Computed values

Q: What does r²SCAN+rVV10 give for Er-doped polar orthorhombic HfO₂ (Pca2₁) with Er on 6.25% of cation sites and charge-compensating vacancies on 1.56% of O sites (ε = -2% (biaxial), (111) film, Hf₃₀Er₂O₆₃ SQS supercell, uniform P reversal, oxygen moving across the cation planes via a Pbcm structure) (remark: not checked against measurements)?
A: The switching barrier is 151.1 meV per formula unit, the energy of the reversed state relative to the start, with the dopants left in place is 8.4 meV per formula unit, the spontaneous polarization (half the charge switched along c) is 66.0 μC/cm² and the spontaneous polarization (normal to the film) is 39.3 μC/cm².

Task: estimate the B3LYP-D4/C-PCM with 12 explicit outer waters result for aqueous [Te(HO2)2(OH)2(H2O)] (square pyramidal, singlet, ligand bound by 2 O, protonated at O ×2; ligand, in any protonation state: peroxide).
Answer: mean bond length from Te to the ligand's O 2.146 Å, mean bond length from Te to hydroxide 1.984 Å, mean bond length from Te to water 2.520 Å, number of hydrogen bonds donated to the outer waters 5 and number of hydrogen bonds accepted from the outer waters 6

Q: What does r2SCAN meta-GGA give for substitutional F on the N site paired with substitutional Be on the Ga site in α-GaN (charge +1, Cs symmetry, atom: the defect's Be, with 3 N as neighbours)?
A: The on-site force constant (stiffest axis, with all other atoms held) is 15.3 eV/Å², the on-site force constant (middle axis, with all other atoms held) is 14.4 eV/Å² and the on-site force constant (softest axis, with all other atoms held) is 8.51 eV/Å².

Task: estimate the r2SCAN meta-GGA result for diffusion of the pair of substitutional S and a vacancy on Al sites along the Σ5 (310)[001] symmetric tilt grain boundary in CsCl-type IrAl (remark: not checked against measurements).
Answer: segregation energy from the same defect in bulk IrAl (negative if bound) -2.22 eV

Task: estimate the result of a mean-field microkinetic model on rev-vdW-DF2 (worse than guessing on published processes) for thermal ALD of Ru on Ru(10-15) from Ru(CH2CHCHCH2)(PhEt), then HCOOH (doses: 10 Pa for 2 s then 100 Pa for 10 s, with 5 s purges, PhEt: ethylbenzene) (remark: this model missed its lab check; every site acts as a step edge in the model; the precursor already loosens a ligand as it lands; the model has no sink for the precursor's carbon, so any that stays limits growth; no growth of Ru, with solid C favoured; that may be false, as this functional puts deposition too far uphill; a gap in growth may be false, as a full layer can jam in the model).
Answer: net Ru growth per cycle (400 °C) 0.00 atoms/nm²

Task: estimate the HSE06 hybrid DFT result for substitutional Zn on the Ga site paired with substitutional Fe on the Ga site in monoclinic Ga₂O₃ (charge +1, spin 3/2, on the Ga site with 4 O at a mean 1.84 Å and the Ga site with 6 O at a mean 2.00 Å, about C1 symmetry, nucleus: Ga with 6 O at 1.91 to 2.16 Å, 3.09 Å from the atom with the most spin) (remark: the ground state is unsure; the isotropic part lacks core polarization).
Answer: isotropic ⁶⁹Ga hyperfine coupling a 8.83 MHz and axial ⁶⁹Ga hyperfine coupling b (A∥ = a + 2b) 1.57 MHz

Task: estimate the TASK result for N_O defect near the interface between amorphous Al₂O₃ and the amorphous InGaZnO₄ beneath it (2.7 Å into the a-InGaZnO₄ from interface 2) (remark: one site in one model; shallow levels aren't counted; the defect moves or rebonds away from this site; includes a wider rearrangement of the stack; a more oxidized form may be more stable).
Answer: stable charge with the Fermi level at the VBM of amorphous InGaZnO4 5 e

Task: estimate the r²SCAN molecular dynamics result for one impact of a neutral 25 eV Ar atom on MgO(100) surface without adsorbates (incident along the normal, on a line that passes 1.09 Å from O at the top and 1.11 Å from Mg at the top, slab at 0 K) (remark: the total energy wasn't well conserved; one trajectory, not a mean).
Answer: kinetic energy of the atoms that stay (at the run's end, after 249 fs) 6.43 eV, gain in potential energy (at the run's end, after 249 fs) 7.56 eV and energy carried off by the damping that stands for the surrounding solid (at the run's end, after 249 fs) 4.88 eV

Task: estimate the r2SCAN meta-GGA result for an O vacancy paired with substitutional Si on the Al site in theta-Al₂O₃ (charge -1, at a 3-fold site of O, C1 symmetry, atom: the defect's Si, with 3 O and 1 Al as neighbours).
Answer: on-site force constant (stiffest axis, with all other atoms held) 26.7 eV/Å², on-site force constant (middle axis, with all other atoms held) 25.1 eV/Å² and on-site force constant (softest axis, with all other atoms held) 16.7 eV/Å²

Task: estimate the RPBE ΔSCF on r²SCAN+rVV10 geometries result for a surface W atom (bonded to 10 W, and to N of the adsorbate; 0.2 Å above the adsorbate-free surface's top heavy atom; one of 3 alike) beside intact adsorbed Ti(NMe2)4 on pristine tungsten (110) substrate (surface coverage 0.88 nm⁻²) (remark: its lab check passed, but had no case like this; at best metastable, as a reacted form is lower).
Answer: core-level W 4f7/2 binding energy (from the Fermi level, calibrated to one measured line) 31.29 eV and core-level W 4f7/2 binding-energy shift (relative to the substrate's own line) -0.10 eV

Q: What does harmonic transition-state theory on rev-vdW-DF2 give for CHCHC* → CCHC* + H* on Si-terminated HfSi(210) (b < c < a) (remark: this method missed its lab check on barriers)?
A: The log10 of the forward rate constant in s⁻¹ (200 °C) is 1.4, the log10 of the forward rate constant in s⁻¹ (300 °C) is 3.4, the log10 of the forward rate constant in s⁻¹ (400 °C) is 4.9 and the log10 of the backward rate constant in s⁻¹ (300 °C, per site at unit coverages) is 7.7.

Q: What does r²SCAN+rVV10 give for Ti(NMe2)4 adsorbed on bare bixbyite In2O3(111) (intact molecule, surface coverage 0.56 nm^-2)?
A: The shortest bond from adsorbate N to surface In is 2.28 Å, the shortest bond from adsorbate Ti to surface O is 2.13 Å, the largest change in Ti-N bond length on adsorption is 0.207 Å and the largest change in C-N bond length on adsorption is 0.028 Å.

Q: What does DFT (PBEsol) give for the P_Al substitutional defect at the RuAl(110)/Ti(0001) coincidence-lattice interface (1.26 nm² of interface per solute atom, supercell with 10:18 surface cells, rotation angle 5.3°, in-plane strains in Ti of -2.2% and -4.2%) (remark: not checked against measurements; an idealized interface, with no sites tried inside the Ti)?
A: The segregation energy from a substitutional site in bulk RuAl (negative if bound) (most stable site) is -0.15 eV.

Q: What does r2SCAN meta-GGA give for substitutional S on the O site paired with substitutional Ca on the Hf site in monoclinic HfO₂ (P2₁/c) (q = +2, 3-coordinate O site, point group C1)?
A: The mean distance from S to 2 O neighbours (for the defect's S) is 1.648 Å and the net spin moment is 0 μB.

Q: What does BEEF-vdW on rev-vdW-DF2 geometries give for an ordered monolayer of the thiol C11H22S (R-SH → RS* + ½ H2, R = undec-10-enyl) on pristine (110) facet of Ta (5.21 molecules/nm², 2 per cell) (remark: this kind of calculation missed its lab check; such changes were mostly too negative)?
A: The change in work function on coating is -2.14 eV.

Task: estimate the PBEsol ΔSCF on HSE06 geometries result for a Zr atom (bonded to 6 O at 2.05 to 2.26 Å and 1 Si at 2.83 Å; 4.0 Å from the defect's centre; 1.4 Å into the orthorhombic Hf0.5Zr0.5O2 from the interface) at an O vacancy with added H (charge -1; 0.3 Å into the amorphous SiO2 from the interface) in a stack of o-Hf₀.₅Zr₀.₅O₂(100)/a-SiO₂ heterostructure (remark: atoms' shifts narrowly missed their lab check; one small model of the interface; the alloy is an ordered stand-in; atoms move off their sites).
Answer: core-level Zr 3d binding-energy shift (relative to the same atom without the defect) -0.64 eV, initial-state part of the Zr 3d shift (relative to the same atom without the defect) -0.39 eV and final-state (screening) part of the Zr 3d shift (relative to the same atom without the defect) -0.25 eV

Task: estimate the HSE06+D3(BJ) result for a near-interface W vacancy in the hBN/1L WSe₂ heterostructure (3.2 Å deep in single-layer WSe₂ (interface 2), Se-coordinated site, CN = 6) (remark: one site in one model; this method missed its lab check).
Answer: isotropic Se-77 hyperfine coupling of the atom with the most spin (charge state +1) 26.0 MHz

Task: estimate the result of a collision-limit estimate on PBE0-D3(BJ) for the gas-phase reaction TiCl3(SMe) → TiCl3 + SMe (remark: not checked against measurements).
Answer: log10 of an upper bound on the high-pressure rate constant in s⁻¹ (400 °C) -1.8

Task: estimate the DFT (PBEsol) result for F interface diffusion at the Cu(111) ∥ Ru(0001) CSL interface (coincidence lattice with 13:12 surface cells, θ = 16.1°, ε(Ru) = -2.7%, -2.7%) (remark: the same calculation in r2SCAN missed its lab check; an idealized interface).
Answer: energy of the substitutional F above the most stable state of F there 0.00 eV, energy of the pair of substitutional F and a vacancy on Cu sites above the most stable state of F there 0.60 eV and energy of the interstitial F above the most stable state of F there 0.87 eV

Q: What does optB88-vdW//rev-vdW-DF2 give for the reaction MoBr₄(gas) + 4 SiH₂I₂(gas) ⟶ MoSi₂(solid) + 2 SiBr₂(gas) + 8 HI(gas) (remark: this method missed its lab check, putting depositions too far uphill)?
A: The electronic reaction energy is 4.71 eV, the reaction free energy with each gas at 1 bar (200 °C) is 1.39 eV, the reaction free energy with each gas at 1 bar (300 °C) is 0.78 eV and the reaction free energy with each gas at 1 bar (400 °C) is 0.18 eV.

Task: estimate the r2SCAN meta-GGA result for an O atom (bonded to 3 In and 1 Zn; to 4 In without the defect; 2.74 Å from the defect) at an O vacancy holding one H (charge -1; as H on metal; the missing O was bonded to 2 In and 1 Zn; nearest metals In at 1.4 Å, In at 2.0 Å, Zn at 3.1 Å, Zn at 3.2 Å and In at 3.7 Å) in amorphous In-Zn oxide (In:Zn = 2:1) (remark: not checked against measurements; a learned potential made the glass; metals trap two of the electrons, and in HSE06 such forms are almost never as stable as charge +1; includes a lasting rearrangement of the glass; without the cell's charged background, about 0.2 eV higher per unit of positive charge; with the core hole its sign may differ).
Answer: initial-state O 1s binding-energy shift (relative to its element's mean in the defect-free film) 0.14 eV and initial-state O 1s binding-energy shift (relative to the same atom without the defect) 0.40 eV

Task: estimate the r²SCAN+rVV10 result for a C atom (bonded to 3 H, and to Ti of the surface) of intact adsorbed CH3 on bare TiN(100) (coverage 0.86 per nm²).
Answer: bond length C-H 1.10 Å, bond length C-Ti (to the surface) 2.16 Å and height above the adsorbate-free surface's top heavy atom 2.3 Å

Q: What does r²SCAN+rVV10 give for a polar Pca2_1 HfO₂(001) slab between the (110) faces of two molybdenum electrodes shorted together (8 cation planes thick, bcc Mo strained to fit the film, abrupt single-domain model, polarization counted from cubic fluorite, with 1/2 N added for each outermost cation at its top interface, polarized away from the top interface) (remark: not checked against measurements; includes any change in the interface's reconstruction)?
A: The energy change from the stoichiometric interface (relative to N2 at 0 K, uncorrected) is -2.08 eV per N added.

Q: What does HISS give for a Ga vacancy near the HfO₂/GaN(0001) interface (depth 3.5 Å in GaN, interface 1 = Ga-polar (0001) GaN meeting HfO₂, 4 N nearest neighbours) (remark: one site in one model; the defect moves or rebonds away from this site; includes a wider rearrangement of the stack; a broken-symmetry spin state; the same calculation in HSE06 missed its lab check)?
A: The effective correlation energy U (charge +1) is -0.85 eV.

Q: What does HSE06 hybrid DFT give for S on O's site in monoclinic ZrO2 (P21/c) (charge +3, spin 1/2, on the O site with 3 Zr at a mean 2.09 Å, about C1 symmetry, nucleus: Zr with 7 O at 2.02 to 2.38 Å, 3.46 Å from the atom with the most spin) (remark: this charge is never the stable one; the isotropic part is numerically unsure by about 3 MHz; the isotropic part lacks core polarization)?
A: The principal ⁹¹Zr hyperfine value (smallest in size) is -3.82 MHz, the principal ⁹¹Zr hyperfine value (middle in size) is -4.33 MHz and the principal ⁹¹Zr hyperfine value (largest in size) is -9.39 MHz.

Task: estimate the DD-RSH-CAM result for a Ta interstitial defect in cubic La₂O₃.
Answer: distance from the Ta atom to its nearest neighbour, O (charge -1) 2.37 Å

Task: estimate the RPBE result for a 5-atom Mn cluster on Pt(111) (unreacted with the surface) (remark: the same calculation in r2SCAN+rVV10 missed its lab check).
Answer: energy of the heaped or upright form less the flat-lying form 1.32 eV

Task: estimate the HSE06 on r²SCAN geometries result for an O atom (bonded to 1 Ga and 2 Zn at 1.81 to 1.90 Å) in a-GaZnO (Ga:Zn = 1:1) (quenched sample no. 3, free of defects) (remark: such values missed their lab check; a learned potential made the glass).
Answer: quadrupole coupling C_Q of ¹⁷O 5.47 MHz

Q: What does r²SCAN+rVV10 give for the reaction Ge-Se + HCl → Ge-Cl + H-Se of one molecule with one Ge-Se bond in amorphous GeSe2 (at one 2.36 Å bond picked as typical, with the attacked Ge bonded to 4 Se, and the leaving Se to 2 Ge at an angle of 102° to the bond, with the molecule beside it, before it reacts) (remark: a learned potential made the glass)?
A: The distance from the attacked Ge to the leaving Se is 2.38 Å, the distance from the attacked Ge to the molecule's Cl is 3.42 Å, the distance from the molecule's Cl to the transferred H is 1.35 Å and the distance from the leaving Se to the transferred H is 3.31 Å.

Task: estimate the HISS result for C on O's site near the interface of amorphous SiO2 on amorphous InGaZnO4 (1.7 Å into the amorphous InGaZnO4 from interface 1) (remark: one site in one model; the glass itself may hold the carrier; includes a wider rearrangement of the stack; the same calculation in HSE06 missed its lab check).
Answer: transition level above valence band of amorphous InGaZnO4 (+2/-1) 3.48 eV

Task: estimate the RPBE//rev-vdW-DF2 result for dissociation of adsorbed CH₂OH into HCHO* and H* on Al-terminated NiAl(100) (remark: not checked against measurements).
Answer: reaction energy (each species adsorbed separately) -0.82 eV

Q: What does RPBE//r²SCAN+rVV10 give for the ligand transfer O* + SOF2 → O-SOF* + F*, which hands F to a top Zn atom (originally bonded to 3 O) on clean wurtzite ZnO(101̄0) surface (1.34 nm^2 surface supercell) (remark: not checked against measurements)?
A: The activation barrier (from the adsorbed state) is 0.55 eV, the transition-state energy (relative to the separated reactants) is 0.41 eV and the reverse barrier is 1.65 eV.